{"formula": "BVGe2", "sg": "R3m, no. 160", "xc": "GGA-PBE", "remark": "not the ground state", "total magnetic moment per atom [Bohr magnetons per atom]": 0.79}